Simulation summary

Sc₄Ru₃Ag in R3̄m by DFT (r2SCAN) => density of states at the Fermi level 0.41 per eV per atom
ScNi4In in F-43m by DFT (r2SCAN) => unscreened Drude plasma energy 3.51 eV, lowest plasmon energy 13.73 eV, quasi-static Q_LSPR (−ε1/ε2) at 633 nm 0.35, opaque-surface solar absorptance α_sol 38 %, light transmittance τv of a 10 nm layer 30 %, mean imaginary dielectric constant ε₂ due to interband transitions at wavelengths of 800 to 2500 nm 53